DFT results

CrTa2O6 (P42/mnm) was studied in HSE06, where its theoretical least direct gap equals 1.19 eV.